DFT (PBEsol) run on CrB-type LaGa (Cmcm), (100) surface, 6.7 Å film finished: surface energy γ = 1.1 J/m^2